1. TiTeSe (No. 156): r²SCAN+rVV10 calculated band-gap energy 0.00 eV
2. Bi3TeSe3 (P21/m): HSE06 with spin-orbit coupling calculated band-gap energy 0.00 eV
3. Ru2VIn (No. 225): HSE (remark: without spin-orbit coupling) calculated band-gap energy 0.17 eV
4. La7LuTa8O8N16 (No. 8), ISPIN = 1: HSE calculated band-gap energy 2.11 eV
5. Zn2Ti3O8 (P63mc): r²SCANh calculated band-gap energy 3.70 eV
6. CaGa2P2 (No. 194): evGW0 calculated band-gap energy 1.10 eV
7. Cu2CdSnTe3S (No. 8): HSE calculated band-gap energy 0.72 eV
8. HgMo6Se8 (R-3): HSE calculated band-gap energy 0.17 eV
9. Zn3Al2S6 (No. 146): HSE calculated band-gap energy 3.85 eV
10. CoAs2O6 (No. 162): HSE calculated band-gap energy 4.00 eV
11. In4SnTe7 (No. 31): r²SCAN+rVV10 calculated band-gap energy 1.11 eV
12. Ca2AuP (No. 166): r²SCAN+rVV10 calculated band-gap energy 0.37 eV
13. Sm2S3 (No. 62): HSE06+D3 (remark: 4f levels left out) calculated band-gap energy 1.36 eV [experiment: band gap = 1.71 eV (orthorhombic)]
14. MnAl2Si (P63/mmc): r²SCAN calculated band-gap energy 0.00 eV
15. PbNb2O6 (No. 15): HSE calculated band-gap energy 4.07 eV
16. β'-Mo9O26: r²SCANh calculated band-gap energy 0.15 eV
17. NiIn24As7Se48 (P1): HSE calculated band-gap energy 0.61 eV
18. CuGe12Si16As3 (No. 1): evGW0 calculated band-gap energy 0.57 eV
19. BaMg4Si3 (No. 123): r²SCAN+rVV10 calculated band-gap energy 0.00 eV
20. LaCuTeS (No. 14): r²SCANh calculated band-gap energy 1.15 eV
21. Ti2MoGe2 (No. 127): r²SCAN calculated band-gap energy 0.00 eV
22. xilingolite (Pb3Bi2S6): r²SCAN+rVV10 calculated band-gap energy 0.76 eV
23. AgRhS2 (No. 11): DD-r²SCANH with spin-orbit coupling calculated band-gap energy 1.42 eV
24. Mg3HgTe4 (No. 121): HSE calculated band-gap energy 2.28 eV